Simulation summary

Compound & Space group & Functional & Result \\
\hline
C12H11ClN4O4 & P-1 & hybrid DFT (HSE06) & calculated band-gap energy 2.79 eV \\
Y5AuSb2 & No. 62 & r2SCAN+rVV10 & Sb 5p PDOS per atom integrated over occupied states 3.9; mean energy of the filled antimony 5p states measured from the Fermi level -3.19 eV \\
Bi2CoSbO8 & Cmmm & r2SCAN+U & absolute value of the spin moment μ_S at the Co site (SOC included) 2.57 μ_B \\
TiVAl6 & No. 123 & DFT (r2SCAN) & Bader volume averaged over Ti sites 12.3 Å3; Bader volume averaged over V sites 13.7 Å3; Bader volume averaged over Al sites 16.0 Å3 \\
Tl2Ni3PtSe6 & No. 164 & DFT (r2SCAN) & Bader volume averaged over Tl sites 28.6 Å3; Bader volume averaged over Ni sites 12.2 Å3; Bader volume averaged over Pt sites 18.4 Å3; Bader volume averaged over Se sites 26.2 Å3 \\
V2MnIr2CuGa2 & P-4m2 & DFT (r2SCAN) & volume per atom 13.5 Å³/atom \\
YbCo6Ge6 & No. 191 & DFT (r2SCAN) & unscreened free-electron (Drude) plasma energy 2.43 eV; minimum principal-axis bare plasma energy ħω_p,min 2.04 eV; lowest-energy plasmon 18.51 eV; solar absorptance at zero transmittance 48 %; T_lum (film thickness 10 nm) 28 %; spectral width of the indefinite-permittivity range 0.00 eV \\
Pt2CuSn4 & No. 166 & DFT (r2SCAN) & imaginary dielectric function ε_2 (interband only) at 0.5 eV 57; imaginary dielectric function ε_2 (interband only) at 0.75 eV 64; imaginary dielectric function ε_2 (interband only) at 1 eV 43; imaginary dielectric function ε_2 (interband only) at 1.25 eV 33; imaginary dielectric function ε_2 (interband only) at 1.5 eV 25; imaginary dielectric function ε_2 (interband only) at 2 eV 14 \\